trigonal gadolinium hafnium nitride (Gd$_2$HfN$_3$) (space group P-3m1) was studied in DFT (r2SCAN), where its elongation of the crystal's equilibrium form equals 1.02, its equilibrium crystal shape (ECS) flatness equals 1, its area fraction of the dominant facet family in the Wulff shape equals 99 %, its surface energy weighted by Wulff facet area fractions equals 1.22 J/m2, its energy of formation of a 5 nm nanocrystal equals -1.698 eV atom⁻¹ and its Wulff shape sphericity Ψ equals 0.81.